[PBE] Ga₅Mn₂ (space group P4/mbm): heat of formation = -0.11 eV/atom
[r²SCAN] Al₃Ni₇Ce₂ (space group Cmmm): heat of formation = -0.48 eV/atom